| Crystal | Space group | System | Functional | Cell volume per atom [A^3/atom] |
|---|---|---|---|---|
| NbVRu4Zn2 | P4/mmm | 2 + 2 superlattice | r2SCAN meta-GGA | 14.0 |